compound; space group; case; method; remark; result
AlGaSb₂; No. 115; As substituting for Al (As_{Al}), an ordered alloy; DFT-HSE06; a charge may not be stable; highest stable charge state 2 e
AsIn₄P₃; No. 215; interstitial Ag atom (Agᵢ), an ordered alloy; r2SCAN+rVV10 with HSE06 band edges; a lower state may be missing; "highest stable charge state 1 e; minimum stable charge q_min 0.00 e"
Ge4SeS3; P-1; interstitial Li, an ordered alloy; r2SCAN+rVV10 with HSE06 band edges; a lower state may be missing; "highest stable charge state 1 e; minimum stable charge q_min 0.00 e"
Ga3AlP4; P-43m; interstitial Ar, an ordered alloy; r2SCAN with HSE06 band edges; "the carriers may be the host's own; a lower state may be missing"; "highest stable charge state 2 e; minimum stable charge q_min 0.00 e"
AlInP₂; No. 115; Rh substituting for In (Rh_{In}); DD-RSH-CAM; a charge may not be stable; highest stable charge state 2 e
MgO₂Zn; No. 26; Ni substituting for Zn (Ni_{Zn}), an ordered alloy; r2SCAN with HSE06 band edges; "a further charge may be stable; this method missed its lab check"; "highest stable charge state 1 e; minimum stable charge q_min 0.00 e"
MgSe₄Zn₃; No. 215; Fe substituting for Zn (Fe_{Zn}), an ordered alloy; DD-RSH-CAM; this method missed its lab check; "highest stable charge state 1 e; minimum stable charge q_min 0.00 e"
Al₃GaP₄; No. 215; Sn substituting for Ga (Sn_{Ga}), an ordered alloy; r2SCAN with HSE06 band edges; this method missed its lab check; "highest stable charge state 1 e; minimum stable charge q_min 0.00 e"
Al₂AsSb; No. 115; Si substituting for As (Si_{As}), an ordered alloy; DFT-HSE06; not checked against measurements; "highest stable charge state 0.00 e; minimum stable charge q_min -1 e"
Al₃As₄In; No. 215; H substituting for As (H_{As}), an ordered alloy; r2SCAN with HSE06 band edges; -; "highest stable charge state 2 e; minimum stable charge q_min -2 e"
luzonite Ga3AlAs4; P-43m; Cd on Al's site, an ordered alloy; DD-RSH-CAM; this method missed its lab check; "highest stable charge state 0.00 e; minimum stable charge q_min -1 e"
α-As₂Te₃; -; interstitial Pt atom (Ptᵢ); DFT-HSE06; "a lower state may be missing; a further charge may be stable; a charge may not be stable; this method missed its lab check"; "highest stable charge state 3 e; minimum stable charge q_min 0.00 e"
m-HfO₂; -; As substituting for O (As_{O}), on the 4e site with 3 Hf + 1 O neighbours at a mean 2.19 Å; DFT-HSE06; "a further charge may be stable; not checked against measurements"; highest stable charge state 7 e
Ga7AlAs8; F-43m; interstitial Si, an ordered alloy; DD-RSH-CAM; "a further charge may be stable; a charge may not be stable; a lower state may be missing; the guest may have taken a host atom's site; this method missed its lab check"; highest stable charge state 4 e
Al8SbAs7; F-43m; O on Sb's site, an ordered alloy; DFT-HSE06; this method missed its lab check; "highest stable charge state 1 e; minimum stable charge q_min -1 e"
zinc-blende AlP; -; interstitial Pd atom (Pdᵢ); r2SCAN with HSE06 band edges; "a lower state may be missing; a further charge may be stable"; "highest stable charge state 2 e; minimum stable charge q_min 0.00 e"